- Ti3PtN in Cmcm: DFT (r2SCAN) energy of formation -1.32 eV/atom
- TlGaS in P31m, (2-1-11) surface: RPBE (remark: relaxed again to a volume 15% larger than its try's) adsorption energy of CO by RPBE -0.01 eV
- Ni2VGa in Fm-3m: DFT (r2SCAN) shear modulus 49 GPa, Young's modulus 136 GPa
- Bi3ScO6 in Ia-3: DFT (r2SCAN) electronic permittivity by r2SCAN 5.99
- HfZr3C2(10-17) surface in R-3m: DFT (r2SCAN) surface energy 2.29 J/m2
- 6H-BaRuO3 in P63/mmc, neutral O vacancy defect, oxygen-rich environment: DFT (r2SCAN) defect formation energy 3.42 eV
- NaLaP2S6 in P-31c: DFT (r2SCAN) calculated band gap 2.89 eV
- Ho4O4S3 in Amm2: hybrid DFT (HSE06) (remark: 4f levels left out) calculated band gap 3.02 eV
- IrF3(01-12) surface in R-3c: r2SCAN+rVV10 (remark: about 0.4 eV less on a face of like energy) semilocal electron affinity 5.74 eV, semilocal ionisation energy 7.47 eV
- Rb2AgLuF6 in I4/m: hybrid DFT (HSE06) calculated band gap 4.93 eV
- Pd2BiTe in P-6m2, (10-10) surface: RPBE surface energy 0.40 J/m2
- Sr3CuZr4(AsO4)8 in P1: DFT-PBEsol shear modulus 30 GPa, Young's modulus 75 GPa